Calculated properties

Q: What does optB88-vdW//rev-vdW-DF2 give for the reaction AlH3(N(CH3)3)* → AlH3* + N(CH3)3* on Al-terminated θ-CuAl2(001) precovered with 21.9 Cu per nm² (supercell area of 1.46 nm²) (remark: the same calculation in rev-vdW-DF2 missed its lab check on clean surfaces' barriers; the surface itself rearranges; the layer rearranges into a lower form than its reference; an adsorbed state may be short-lived; it may split as it lands; the layer has a lower arrangement that the search missed; the barrier may be far too high, as the path may not begin at the reactant's lowest pose; counts from the reactant's rearranged layer; the top may be too high, as its layer is in a higher form than the reactant's; the layer is metastable)?
A: The activation barrier from the adsorbed reactant is 1.46 eV.

Task: estimate the r2SCAN+rVV10//rev-vdW-DF2 result for AlBrI3(a) → AlBrI2(a) + I(a) on Al3Sc(111)-Al/Sc (remark: the same calculation in rev-vdW-DF2 missed its lab check).
Answer: activation barrier from the adsorbed reactant 0.25 eV